Computed values

| Formula | Space group | Theory | Formation energy [eV/atom] |
|---|---|---|---|
| Sr5Ca | P4/mmm | DFT (r2SCAN) | 0.0 |